Task: estimate the r2SCAN result for the (10$\bar{1}$0) MnHfSb$_{2}$ surface [#164] (6.9 Å thick).
Answer: net magnetic moment μ 0.97 μB/atom

Task: estimate the Stillinger-Weber (force field) result for ordered Cd$_{0.6}$Zn$_{0.2}$Hg$_{0.2}$Se$_{0.2}$Te$_{0.8}$ [#6].
Answer: VRH shear modulus G 20.30 GPa, modulus of elasticity (Hill average) 53.16 GPa, highest Γ-point phonon frequency of the simulation cell 258.2 cm⁻¹, E$_{mix}$ (ref. Cd$_{3}$Hg$_{2}$SeTe$_{4}$ and Cd$_{3}$Zn$_{2}$SeTe$_{4}$, both R3m) -0.111 meV atom⁻¹, polycrystalline Poisson's ratio ν (Hill average) 0.309 and longitudinal acoustic velocity (polycrystalline average) 3.418 km/s

Q: What does SCAN+rVV10 give for the (0001) CaPd$_{3}$Au$_{2}$ surface [#166] (21.0 Å thick)?
A: The N(E) within ~0.2 eV of E$_{F}$ is 0.493 states/eV per atom.

Q: What does r2SCAN give for Ta$_{2}$VN$_{3}$ [#187]?
A: The N(E) within ~0.4 eV of E$_{F}$ is 0.095 states/eV per atom.

Task: estimate the PBEsol result for Fe$_{5}$Co$_{3}$NiPd [#8].
Answer: cell volume per atom 11.5 A^3/atom

Task: estimate the MGGAC result for InAl$_{2}$As$_{3}$ [#31].
Answer: calculated largest spacing between adjacent energy levels near the Fermi level 1.842 eV and calculated ε(lowest unoccupied) − ε(highest occupied) 1.842 eV

Q: What does rVV10 give for a neutral N vacancy in NiN2S2 [C2/m] (35-atom cell) (remark: doubtful: the moment doesn't fit the electron count, so bands are partly filled on this k-mesh)?
A: The net spin magnetisation per cell is 0.555 Bohr magnetons and the highest spin moment of any atom is 0.069 Bohr magnetons.

Q: What does HSE06 give for GeSc$_{2}$Te$_{4}$ [#119]?
A: The calculated minimum direct band gap is 0.806 eV.

Q: What does PET-MAD-S 1.6 (machine-learned potential) give for MgCd2Y4Ag [I4mm]?
A: The formation enthalpy is -0.32 eV per atom.

Task: estimate the MS-PBEl result for the (110) InSn$_{2}$Te$_{4}$ surface [#122] (3.7 Å thick).
Answer: vacuum work function 5.08 eV

Task: estimate the PET-MAD-S 1.6 (machine-learned potential) result for RuWO$_{5}$ [#38].
Answer: VRH shear modulus G 87.51 GPa, modulus of elasticity (Hill average) 228.5 GPa, polycrystalline Poisson's ratio ν (Hill average) 0.306, longitudinal acoustic velocity (polycrystalline average) 6.828 km/s, isotropic aggregate V$_{S}$ 3.612 km/s and Debye temperature Θ$_{D}$ from the average sound velocity 512.5 K

Q: What does PBEsol give for the (100) Zr$_{2}$WSi$_{2}$ surface [#127] (6.7 Å thick)?
A: The N(E) within ~0.2 eV of E$_{F}$ is 0.999 states/eV per atom.